First-principles data

- Zr$_{3}$Te in I$\bar{4}$, r2SCAN-relaxed structure: DFT-HSE06 G/A (ballistic) across (001) 0.112 ×10¹⁵ S/m², G/A (ballistic) across (100) 0.172 ×10¹⁵ S/m², G/A (ballistic) across (110) 0.175 ×10¹⁵ S/m², G/A (ballistic) across (101) 0.131 ×10¹⁵ S/m², G/A (ballistic) across (111) 0.142 ×10¹⁵ S/m²
- otherwise H-covered Si(001)-2×1 with rebonded SB steps, reaction SiH4(g) → SiH3* + H* (dissociative adsorption) at the two atoms of the upper terrace's last dimer (bare Si and bare Si), 4.73 nm² cell: rev-vdW-DF2//r2SCAN+rVV10 (remark: r2SCAN+rVV10 missed its lab check on barriers) E$_{a}$ from the adsorbed state 0.27 eV, apparent activation energy (TS relative to the separated reactants) 0.03 eV, reverse barrier 2.10 eV, overall reaction barrier, maximum energy rise from any state to a subsequent state 0.27 eV